DFT results

P incorporated on the O sublattice in alpha-tellurium(IV) oxide was studied in r2SCAN meta-GGA (remark: this charge state isn't settled), where its distance from the P atom to its nearest neighbour, O (charge +3) equals 1.51 Å, its displacement of the P atom from the lattice site (charge +3) equals 1.92 Å, its distance from the P atom to its nearest neighbour, O (charge +1) equals 1.51 Å and its displacement of the P atom from the lattice site (charge +1) equals 1.83 Å.
Interstitial P in rhombohedral BaTiO3 (R3m) was studied in DD-RSH-CAM, where its distance from the P atom to its nearest neighbour, O (charge +5) equals 1.50 Å, its distance from the P atom to its nearest neighbour, O (charge +3) equals 1.53 Å, its distance from the P atom to its nearest neighbour, O (charge +2) equals 1.55 Å and its distance from the P atom to its nearest neighbour, O (charge -1) equals 1.60 Å.